DFT results

Compound; Case; Theory; Remark; Indium-115 quadrupolar coupling C_Q [MHz]; Quadrupolar asymmetry
melt-quenched amorphous InGaZnO4 (quench rate 270 K/ps); In atom (bonded to 6 O at 2.10 to 2.33 Å), pristine structure from quench run 3; r2SCAN; "such values missed their lab check, which had only other elements; a learned potential made the glass; the sign means little, as η is near 1"; 154; 0.92